DFT results

| compound | space group | method | result |
|---|---|---|---|
| Sn2PbHgSeTe3 | Amm2 | PBEsol | average distance from Sn to its 2 nearest neighbors 2.959 Å |
| monoclinic SnPbSi4C2Ge4 | #8 | r2SCAN | average distance from Sn to its 2 nearest neighbors 2.379 Å; average distance from Pb to its 2 nearest neighbors 2.335 Å |